At the DFT-r2SCAN level, the neutral point defect N_{Al} (next to 4 P) in Ga2Al2NP3 (No. 156) (32-site supercell, all Δμ = 0 relative to the elemental phases) shows a ΔEf of 4.60 eV.
At the DFT-r2SCAN level, the neutral point defect V_{Cu} in YPt2Cu (No. 123) (32-site supercell, all Δμ = 0 relative to the elemental phases) (remark: doubtful) shows a ΔEf of 0.72 eV.
According to DFT-PBEsol, the neutral point defect Al_{Ga} (site 2 of 7) in Ga7AlAsSb7 (No. 160) (48-site supercell, all Δμ = 0 relative to the elemental phases) has a ΔEf of 0.03 eV.
According to DFT (LDA), the neutral point defect V_{O} (site 3 of 8) in BiTeO4 (No. 9) (24-site supercell, all Δμ = 0 relative to the elemental phases) (remark: doubtful: it includes the strain energy of another functional's geometry) has a ΔEf of 2.61 eV.
At the PET-OMat-S (machine-learned potential) level, the neutral point defect V_{Tc} in CaTcF6 (No. 225) (32-site supercell, all Δμ = 0 relative to the elemental phases) shows a ΔEf of 13.99 eV.
According to DFT-HSE06, the neutral point defect V_{In} in YSc2InN (No. 123) (30-site supercell, all Δμ = 0 relative to the elemental phases) (remark: doubtful: it includes the strain energy of another functional's geometry) has a ΔEf of 4.12 eV.
At the AM05 level, the neutral point defect V_{Ca} in CaZn4Al2 (No. 139) (28-site supercell, all Δμ = 0 relative to the elemental phases) (remark: doubtful: it includes the strain energy of another functional's geometry) shows a ΔEf of 1.73 eV.
At the DFT-HSE06 level, a neutral In vacancy in In2Au4SbBi (I4/mmm) (32-atom cell, from the pure elements) (remark: doubtful: it includes the strain energy of another functional's geometry) shows a ΔEf of 0.79 eV.